With r2SCAN ΔSCF, we obtain for a metal with a share of the trapped electrons at interstitial H (charge -1; with two electrons trapped on metals) in amorphous oxide with a metal composition of In:Ga:Zn = 2:1:2 (remark: not checked against measurements; a learned potential made the glass; most sites may ionize in a larger cell; some sites aren't minima in HSE06; most sites include a lasting rearrangement of the glass; most sites are probably less stable than at charge +1) an In 3d XPS BE shift variability between sites where the probed atom is In (1 SD, n = 19) of 0.24 eV. With HSE06 ΔSCF on r2SCAN geometries, we obtain for a metal with a share of the trapped electrons at an O vacancy holding one H (charge -1; with two electrons trapped on metals) in InGaZnO₄ quenched into the amorphous state at 270 K ps⁻¹ (remark: not checked against measurements; a learned potential made the glass; most sites may ionize in a larger cell; some sites aren't minima in HSE06; most sites include a lasting rearrangement of the glass; most sites are probably less stable than at charge +1) an In 3d XPS BE shift variability between sites where the probed atom is In (1 SD, n = 25) of 0.43 eV. Calculations on the nearest metal to an H on metal at an O vacancy holding one H (charge -1; with two electrons trapped on metals) in amorphous oxide with a metal composition of In:Ga:Zn = 4:2:3 with LAK ΔSCF on r2SCAN geometries (remark: not checked against measurements; a learned potential made the glass; most sites may ionize in a larger cell; some sites include a lasting rearrangement of the glass; most sites are probably less stable than at charge +1) yield an In 3d XPS BE shift variability between sites where the probed atom is In (1 SD, n = 5) of 0.31 eV. With r2SCAN ΔSCF, we obtain for the metal atom (of those within 4 Å) whose 1s level changes most at an O vacancy (charge +2) in amorphous oxide with a metal composition of In:Ga:Zn = 4:1:1 (remark: not checked against measurements; a learned potential made the glass; most sites include a lasting rearrangement of the glass) an In 3d XPS BE shift variability between sites where the probed atom is In (1 SD, n = 13) of 0.40 eV. Calculations on a metal with a share of the trapped electrons at an O vacancy holding one H (charge -1; with two electrons trapped on metals) in amorphous oxide with a metal composition of In:Ga:Zn = 3:2:1 with r2SCAN ΔSCF (remark: not checked against measurements; a learned potential made the glass; most sites may ionize in a larger cell; some sites include a lasting rearrangement of the glass; most sites are probably less stable than at charge +1) yield an In 3d XPS BE shift variability between sites where the probed atom is In (1 SD, n = 9) of 0.30 eV. With r2SCAN ΔSCF, we obtain for a metal with a share of the trapped electrons at an O vacancy holding one H (charge -1; with two electrons trapped on metals) in amorphous In-Zn-O with In:Zn = 1:1 (remark: not checked against measurements; a learned potential made the glass; most sites may ionize in a larger cell; some sites aren't minima in HSE06; most sites are probably less stable than at charge +1) an In 3d XPS BE shift variability between sites where the probed atom is In (1 SD, n = 8) of 0.23 eV.